Simulation summary

A (101) slab of TiTe₃ (titanium tritelluride) in P2₁/m was studied in vdW-DF-cx, where its γ_surf equals 0.3 J/m^2. Within r2SCAN+rVV10, In3Se in R-3m is found to have a G-modulus of 20 GPa and a Young's modulus of 51 GPa.